Computed values

InSnF5 (Immm, orthorhombic), biaxial ε_∥ = -0.75%, (001) plane | DFT-HSE06 | calculated direct gap E_g,dir 3.926 eV
tin(II) iodide (SnI2) (P3m1, trigonal), shear strain of +3.38% between the [0001] and [1-100] directions | DFT (LDA) (remark: without LO-TO splitting) | maximum zone-center phonon frequency (no LO-TO splitting) 160 cm^-1
AuAlSeS (P2, monoclinic) | DFT-PBEsol | formation energy -0.6 eV atom⁻¹
ordered K0.2Na0.8Br (R-3m, rhombohedral) | r²SCAN+SOC | formation energy -1.9 eV atom⁻¹
WPt (Amm2, orthorhombic) | DFT (LDA) (remark: doubtful: it includes the strain energy of another functional's geometry) | formation energy -0.2 eV atom⁻¹
BaSnO2 (Pmmn, orthorhombic) | r²SCAN+D3(BJ) | hole conductivity effective mass (directional harmonic mean) 1.852 m0
MgZnCd5Te7 (Cm, monoclinic), under 2 GPa | DFT-PBEsol (remark: without LO-TO splitting) | maximum zone-center phonon frequency (no LO-TO splitting) 272 cm^-1
RbPtO6Cl (P312, trigonal) | optB88-vdW | V/N 15 Å³ per atom
In2GaPAs2 (Imm2, orthorhombic) | optB88-vdW | calculated E_gap 0.0 eV
Ti3CuRh2 (P4/mmm, tetragonal) | LDA (VWN) | calculated E_gap 0.0 eV
HfAlB4 (P6/mmm, hexagonal), 2/2 SL | DFT-r2SCAN | density 7.471 g/cm^3 | mean NN distance 1.987 Å | lattice parameter a 3.057 Å | cell length c 13.66 Å | mean interatomic distance between hafnium and its 12 nearest neighbouring atoms 2.515 Å | mean interatomic distance between aluminum and its 12 nearest neighbouring atoms 2.398 Å
ordered In1.5Al0.5SbTe3 (C2/m, monoclinic) | PBEsol+D3(BJ) (remark: doubtful: it includes the strain energy of another functional's geometry) | formation energy -0.2 eV atom⁻¹